DFT results

Q: What does PBEsol give for AlO6Sr2Ti in Fm-3m, #225?
A: The density of states within about 0.4 eV of the Fermi level is 0.471 states/eV per atom.

Task: estimate the SG4 result for the (110) face of BeCd2O3 in Cmc21, #36 (15.0 Å film).
Answer: electron affinity 4.79 eV

Q: What does r2SCAN give for the (11-20) face of As2Cu2LaSr in P-3m1, #164 (6.2 Å film)?
A: The density of states within about 0.2 eV of the Fermi level is 0.445 states/eV per atom.

Task: estimate the r2SCAN result for a neutral Zn-on-Bi antisite in Sc6ZnBi2 in P-62m (27-atom cell, from the pure elements).
Answer: formation energy 1.73 eV